DFT results

| Crystal | Space group | Functional | Remark | Result |
|---|---|---|---|---|
| tetragonal Lu₂IrIn | P4/mmm | DFT (r2SCAN) | - | calculated band-gap energy 0.00 eV |
| monoclinic Ag₆In | C2/m | DFT (r2SCAN) | - | total magnetic moment per atom 0.00 μ_B/atom |
| hexagonal ZrMn₆GaSi₅ | P-6m2 | DFT (r2SCAN) | - | mean atomic volume 13.2 Å³/atom |
| tetragonal Hf₇Sn₈OsF₄₈ | I4/mmm | r²SCAN0 | - | calculated band-gap energy 3.96 eV |
| tetragonal ordered Cs₀.₇₅Rb₀.₂₅O₂ | I-42m | DFT (r2SCAN) | the magnetic order is undecided | total magnetic moment per atom 0.00 μ_B/atom |
| monoclinic Ho₅Rh₂O₁₂ | C2/m | hybrid DFT (HSE06) | 4f levels left out | calculated band-gap energy 0.77 eV |
| Sc2FeGa8 | P4/mmm | DFT (r2SCAN) | - | density ρ 6.47 g cm⁻³; formation energy with respect to competing phases 5 meV/atom; energy of cohesion 3.63 eV/atom; density of states at the Fermi level 0.38 per eV per atom |
| tetragonal Na₂CdSnS₄ | I-4 | r²SCAN+rVV10 | - | bulk modulus 27 GPa |